DFT results

[rev-vdW-DF2] reaction IrO(EtCp)* → Ir(EtCp)* + O* on Ir(211): r(Ir···O) of the scissile bond in the transition structure = 2.45 Å, modulus of the imaginary harmonic frequency of the transition structure on a rigid slab = 167 cm⁻¹, Bader charge on the adsorbate in the transition state (net) = -0.66 e, zero-point vibrational energy correction to the forward reaction barrier = -0.03 eV
[rev-vdW-DF2] reaction Ir(acac)(CO)2* + H* → Ir(CO)2* + Hacac* on Al/Ir-terminated IrAl(110), Hacac: acetylacetone (enol), acac: acetylacetonate (remark: the saddle is only one stage's, and another may be higher; DFT didn't follow the whole path): r(Ir···O) of the scissile bond in the transition structure = 2.19 Å, O-H bond length in the transition state (forming bond) = 1.29 Å, modulus of the imaginary harmonic frequency of the transition structure on a rigid slab = 1301 cm⁻¹, Bader charge on the adsorbate in the transition state (net) = -1.30 e, zero-point vibrational energy correction to the forward reaction barrier = -0.09 eV